monoclinic copper magnesium niobium oxide (CuMg₂Nb₂O₈) (space group C2/c, No. 15); DFT-r2SCAN (remark: elastically unstable); elastic constant (C46) 72.6 GPa
K2Pt(H2O2)(CN)4 (space group C2/c); DFT-r2SCAN; mean Bader charge (K) 0.90 e; mean Bader charge (Pt) 0.65 e; mean Bader charge (C) 0.87 e; mean Bader charge (O) -0.65 e; mean Bader charge (N) -1.47 e; mean Bader charge (H) 0.62 e
SrMg9Pt2 (space group I41/amd); DFT-r2SCAN; states at the Fermi level per eV per atom of its element (Sr 4d) 1.22; states at the Fermi level per eV per atom of its element (Pt 5d) 0.24
LiMn2P3O10 (space group P21/m); r²SCAN+U; net moment 0.0 μB per atom
orthorhombic Ni₆CuZn₅ intermetallic (space group Immm, No. 71); DFT-r2SCAN; width of hyperbolic range 0.00 eV; mean interband ε2 from 800 to 2500 nm 25
Ca4MgZn5 (space group P4/mmm); DFT-r2SCAN; plasma frequency 5.90 eV; rms Fermi velocity 7.21 ×10⁵ m/s; resistivity times mean free path 11.2 ×10⁻¹⁶ Ω m²; lowest plasma frequency 5.77 eV; highest plasma frequency 5.97 eV; resistivity times mean free path along best axis 11.1 ×10⁻¹⁶ Ω m²
NbW6Mo (space group P4/mmm); DFT-r2SCAN; energy of formation 0.0 eV per atom
orthorhombic Mg₂PtZn intermetallic (space group Pmmn, No. 59); DFT-r2SCAN; interband ε2 (0.5 eV) 41; interband ε2 (0.75 eV) 35; interband ε2 (1 eV) 32; interband ε2 (1.25 eV) 30; interband ε2 (1.5 eV) 27; interband ε2 (2 eV) 16